1. monoclinic ZnCd3S2Se2 (space group Cm): M06-SX (remark: doubtful: it includes the strain energy of another functional's geometry) Cd2SSe–Zn2SSe mixing energy (Cm endmembers as reference) 14.98 meV/atom